We ran LAK on r2SCAN geometries on an H atom (neighbours In at 1.79 Å (which has 4 O), In at 2.29 Å (5 O); nearest O at 2.93 and 2.99 Å) at an O vacancy holding one H (charge +1; as H on metal; the missing O was bonded to 2 In and 1 Zn; nearest metals In at 2.0 Å, Zn at 2.1 Å, In at 2.2 Å, In at 3.1 Å and Zn at 3.7 Å) in amorphous oxide of In and Zn in the atomic ratio 1:1 (remark: such values missed their lab check, which had only other elements; a learned potential made the glass) and found that its C_Q(²H) is 0.060 MHz and its EFG asymmetry parameter η is 0.13.
When an H atom (neighbours Zn at 1.68 Å (which has 3 O), Zn at 1.74 Å (4 O), In at 1.95 Å (3 O); nearest O at 2.49 and 2.65 Å) at an O vacancy holding two H (charge 0; as two H on metals; the missing O was bonded to 4 In; nearest metals In at 2.3 Å, In at 2.6 Å, In at 2.6 Å, In at 2.8 Å and Zn at 3.0 Å) in amorphous In-Zn oxide (In:Zn = 1:2) is calculated with HSE06 on r2SCAN geometries (remark: such values missed their lab check, which had only other elements; a learned potential made the glass), the C_Q(²H) is -0.058 MHz and the EFG asymmetry parameter η is 0.21.
We ran r2SCAN on an H atom (of a hydroxyl; nearest O at 0.986 and 1.73 Å; its O has Ga at 2.01 Å (which has 5 O), In at 2.18 Å (4 O)) at interstitial H (charge -1; as a hydroxyl; nearest metals Zn at 2.3 Å, Ga at 2.3 Å, In at 2.6 Å, Ga at 2.7 Å and Ga at 3.2 Å) in amorphous InGaZnO4 (a-InGaZnO4) (remark: such values missed their lab check, which had only other elements; a learned potential made the glass; it may ionize in a larger cell; metals trap two of the electrons, and in HSE06 such forms are almost never as stable as charge +1; includes a lasting rearrangement of the glass) and found that its C_Q(²H) is 0.226 MHz and its EFG asymmetry parameter η is 0.07.
When an H atom (neighbours In at 1.80 Å (which has 5 O), In at 2.36 Å (6 O); nearest O at 2.55 and 2.57 Å) at an O vacancy holding one H (charge +1; as H on metal; the missing O was bonded to 2 In and 2 Ga; nearest metals In at 2.0 Å, Ga at 2.3 Å, In at 2.3 Å, Ga at 2.4 Å and In at 2.9 Å) in amorphous In-Ga-Zn oxide (In:Ga:Zn = 3:2:1) is calculated with HSE06 on r2SCAN geometries (remark: such values missed their lab check, which had only other elements; a learned potential made the glass), the C_Q(²H) is 0.052 MHz and the EFG asymmetry parameter η is 0.15.
When an H atom (of a hydroxyl; nearest O at 0.978 and 1.96 Å; its O has In at 2.13 Å (which has 5 O), In at 2.25 Å (6 O), In at 2.53 Å (6 O)) at interstitial H (charge +1; as a hydroxyl; nearest metals In at 2.4 Å, In at 2.6 Å, In at 2.7 Å, Zn at 2.7 Å and In at 3.1 Å) in amorphous 4:1:1 indium-gallium-zinc oxide is calculated with r2SCAN (remark: such values missed their lab check, which had only other elements; a learned potential made the glass), the C_Q(²H) is 0.259 MHz and the EFG asymmetry parameter η is 0.04.
We ran LAK on r2SCAN geometries on an H atom (neighbours Zn at 1.86 Å (which has 4 O), In at 1.97 Å (4 O); nearest O at 2.81 and 2.84 Å) at an O vacancy holding one H (charge +1; as H on metal; the missing O was bonded to 2 In and 2 Zn; nearest metals Zn at 1.8 Å, In at 2.2 Å, Zn at 2.6 Å, In at 3.1 Å and Ga at 3.1 Å) in amorphous 3:1:1 indium-gallium-zinc oxide (remark: such values missed their lab check, which had only other elements; a learned potential made the glass) and found that its C_Q(²H) is 0.047 MHz and its EFG asymmetry parameter η is 0.07.
When an H atom (neighbours Zn at 1.64 Å (which has 4 O), In at 1.85 Å (5 O), Zn at 2.09 Å (3 O); nearest O at 2.66 and 2.68 Å; H at 2.23 Å) at an O vacancy holding two H (charge 0; as two H on metals; the missing O was bonded to 1 In and 3 Zn; nearest metals Zn at 1.9 Å, Zn at 1.9 Å, In at 2.1 Å, Zn at 2.2 Å and In at 3.6 Å) in amorphous 5:1:6 indium-gallium-zinc oxide is calculated with LAK on r2SCAN geometries (remark: such values missed their lab check, which had only other elements; a learned potential made the glass), the C_Q(²H) is 0.074 MHz and the EFG asymmetry parameter η is 0.46.
We ran r2SCAN on an H atom (of a hydroxyl; nearest O at 0.989 and 1.73 Å; its O has Ga at 1.90 Å (which has 4 O), Zn at 2.14 Å (4 O), Zn at 2.33 Å (4 O)) at interstitial H (charge +1; as a hydroxyl; nearest metals Ga at 2.4 Å, Ga at 2.6 Å, Zn at 2.6 Å, Zn at 2.6 Å and Zn at 2.6 Å) in amorphous oxide of Ga and Zn in the atomic ratio 1:1 (remark: such values missed their lab check, which had only other elements; a learned potential made the glass; includes a lasting rearrangement of the glass) and found that its C_Q(²H) is 0.219 MHz and its EFG asymmetry parameter η is 0.02.